compound	system	functional	remark	isotropic hyperfine coupling A_iso of the ⁷³Ge nucleus [MHz]	anisotropic ⁷³Ge hyperfine coupling constant b (A∥ = a + 2b) [MHz]
alpha-Ge	vacancy next to indium at a substitutional site, at the measured lattice, charge 0, spin 1/2, about C2h symmetry, nucleus: Ge with 4 Ge at 2.44 to 2.45 Å, 4.13 Å from the atom with the most spin, mean of 4 alike	r2SCAN on HSE06 geometries	probably depends on the cell's size; sensitive to the k-mesh; the isotropic part lacks core polarization	-7.63	-0.86
zinc-blende SiGe	rhenium on the silicon site, an ordered alloy, charge 0, spin 1/2, about D2d symmetry, nucleus: Ge with 4 Si at 2.40 Å, 6.05 Å from the atom with the most spin, mean of 4 alike	DD-PBE0 on HSE06 geometries	the isotropic part lacks core polarization	0.50	0.13
quartz-type GeO2	hydrogen interstitial next to yttrium on the germanium site, charge +1, spin 1/2, about C1 symmetry, nucleus: Ge with 4 O at 1.72 to 1.79 Å, 1.79 Å from the atom with the most spin	DD-PBE0 on HSE06 geometries	a lower, rearranged state exists; the isotropic part lacks core polarization	25.3	0.55